vacuum-separated Hf0.5Zr0.5O2 (111) slab containing 6 cation planes and constructed from the non-centrosymmetric orthorhombic structure (space group Pca2_1), polar axis c, Hf and Zr in alternate planes, with 1 × (OH⁻ added on the positive face and H⁺ added on the negative face), doped with 1 Ge for Hf per 45 Å² cell, dopants in the outermost cation layer at the polarization's positive face by PBEsol on r2SCAN+rVV10 geometries (remark: not checked against measurements; sensitive to the arrangement of H) → E_vac offset change vs. undoped film (P+ face minus P− face) 1.06 eV
freestanding Hf0.5Zr0.5O2 membrane with (-111) faces and 6 cation layers, derived from the monoclinic P21/c polymorph, Hf and Zr in alternate planes, with 2 H2O taken up on each face, doped with 1 Ti for Hf per 44 Å² cell, dopants in the outermost cation layer at the face with the higher vacuum level before doping by PBEsol on r2SCAN+rVV10 geometries (remark: not checked against measurements; sensitive to the arrangement of H) → vacuum-level offset relative to its undoped value (high-E_vac face minus low-E_vac face, labelled prior to doping) 0.11 eV
vacuum-separated HfO2 (111) slab containing 6 cation planes and constructed from the non-centrosymmetric orthorhombic structure (space group Pca2_1), polar axis c, with 1 × (OH⁻ added on the positive face and H⁺ added on the negative face), doped with 2 Y for Hf and 1 O vacancy per 45 Å² cell, dopants in the outermost cation layer at the polarization's positive face by r2SCAN+rVV10 (remark: not checked against measurements; includes a lasting rearrangement of the host; sensitive to the arrangement of H) → E_vac offset change vs. undoped film (P+ face minus P− face) -0.92 eV
freestanding (101)-oriented tetragonal Hf0.5Zr0.5O2 (P42/nmc) thin film with a thickness of 6 cation layers, indexed on a 3.6 × 3.6 × 5.2 Å cell, Hf and Zr in alternate planes, 1×2 cell, bare, doped with 2 La for Hf and 1 O vacancy per 90 Å² cell, dopants in the middle layers by r2SCAN on r2SCAN+rVV10 geometries (remark: not checked against measurements; the doped film is only metastable; its sign can depend on which middle layer the dopants took) → vacuum-level offset relative to its undoped value (high-E_vac face minus low-E_vac face, labelled prior to doping) 0.00 eV
freestanding (101)-oriented tetragonal HfO2 (P42/nmc) thin film with a thickness of 6 cation layers, indexed on a 3.6 × 3.6 × 5.2 Å cell, with 2 H2O taken up on each face, doped with 1 La for Hf and 1 interstitial H per 45 Å² cell, dopants in the second cation layer at the face with the lower vacuum level before doping by r2SCAN on r2SCAN+rVV10 geometries (remark: not checked against measurements; the doped film is only metastable; sensitive to the arrangement of H) → vacuum-level offset relative to its undoped value (high-E_vac face minus low-E_vac face, labelled prior to doping) 0.86 eV
a free-standing (001) film of 6 cation layers cut from polar orthorhombic (Pca21) ZrO2, polar axis c, 1×2 cell, with 2 × (OH⁻ added on the positive face and H⁺ added on the negative face), doped with 2 Dy for Zr and 1 O vacancy per 53 Å² cell, dopants in the outermost cation layer at the polarization's negative face by r2SCAN+rVV10 (remark: not checked against measurements; sensitive to the arrangement of H) → E_vac offset change vs. undoped film (P+ face minus P− face) -0.18 eV
a free-standing (-111) film of 6 cation layers cut from monoclinic (P21/c) ZrO2, with 2 H2O taken up on each face, doped with 2 N for O and 1 O vacancy per 44 Å² cell, dopants in the outermost cation layer by PBEsol on r2SCAN+rVV10 geometries (remark: not checked against measurements; sensitive to the arrangement of H) → change in the vacuum level difference across the slab relative to the undoped slab (surface closer to the dopants minus surface farther away) -0.82 eV
freestanding Hf0.5Zr0.5O2 membrane with (-111) faces and 6 cation layers, derived from the monoclinic P21/c polymorph, Hf and Zr in alternate planes, with 2 H2O taken up on each face, doped with 1 Si for Hf per 44 Å² cell, dopants in the second cation layer at the face with the higher vacuum level before doping by PBEsol on r2SCAN+rVV10 geometries (remark: not checked against measurements; sensitive to the arrangement of H) → vacuum-level offset relative to its undoped value (high-E_vac face minus low-E_vac face, labelled prior to doping) -0.63 eV